Computed values

* MgZnO₂ (Pmn2₁), under biaxial strain of +2% in the (001) plane: rigid-ion Morse (force field) volume 11.8 Å³ per atom
* K₂HfMoS₆ (P4/mmm), under an applied pressure of 6 GPa: LAK volume 22.1 Å³ per atom
* BiSbS3 (Cm): PBE+D3(BJ) volume 24.2 Å³ per atom
* Ga₅AlP₅As (Cm), under biaxial strain of +1% in the (001) plane: LDA volume 20.5 Å³ per atom
* MgAu₂SiS₄ (Pmn2₁): LDA volume 20.1 Å³ per atom
* W₂ReO₉ (P-3m1): PBEsol volume 13.7 Å³ per atom
* Rb₂Cu₃S₄ (Fmmm): WC volume 23.2 Å³ per atom
* Cs₂AuPCl₆ (P4/mmm): PBEsol volume 26.5 Å³ per atom
* SiGe (I-4m2): PBE volume 21.9 Å³ per atom
* Cd₄S₂SeTe (Pmm2), under an applied pressure of 1.5 GPa: rev-vdW-DF2 volume 23.7 Å³ per atom
* SnSiO4 (F-43m): PBEsol volume 22.4 Å³ per atom
* InGaNAs (P3m1): PBEsol volume 19.3 Å³ per atom
* AlVGe₂ (R3m): PBEsol volume 18.1 Å³ per atom
* ZrSnSe₄ (P2/m), under biaxial strain of +1.5% in the (100) plane: LDA volume 24.6 Å³ per atom
* TaVMoO₈ (P1), ordered P1 structure with 100% unlike-atom pairs: PBEsol volume 13.3 Å³ per atom
* MgZn₂O₃ (Cmc2₁): MACE-MPA-0 (machine-learned potential) volume 12.3 Å³ per atom